First-principles data

We ran r2SCAN+rVV10 on trigonal HfTe2 (0001)/C40 TaGe2 (10-10) and found that its work of separation is 0.993 J/m², its shortest distance across is 2.76 Å and its contact potential is 0.799 eV.
We ran r2SCAN+rVV10 on Fm-3m Al(111) on Pnma SrV2O6(001) and found that its shortest distance across is 1.78 Å and its interface dipole is -0.522 eV.
When rhombohedral Sb (0001)/cubic BeS (110) is calculated with r2SCAN+rVV10, the shortest distance across is 3.44 Å and the interface dipole is 0.0837 eV.
When Cr (110) bonded to scheelite-type PbWO4 (101) is calculated with r2SCAN+rVV10, the spacing is 1.27 Å.
When hexagonal Zr (0001)/palmierite-type Ba3P2O8 (0001) is calculated with r2SCAN+rVV10, the shortest distance across is 2.24 Å and the interface dipole is 3.97 eV.
We ran r2SCAN+rVV10 on cubic Ta3Al2C (100)/hexagonal Hf2S (0001) and found that its work of separation is 4.17 J/m², its shortest distance across is 2.15 Å and its contact potential is -0.224 eV.
When a cubic HfO2 (110)/cubic InAs (110) stack, lattice match 2 is calculated with r2SCAN+rVV10 with HSE06 band edges, the valence offset (film less substrate) is -3.15 eV and the conduction offset (film less substrate) is 1.99 eV.
We ran r2SCAN+rVV10 on body-centered tetragonal In (101)/tetragonal BaTiO3 (100) (remark: this method failed a lab check: work of separation) and found that its work of separation is 0.754 J/m².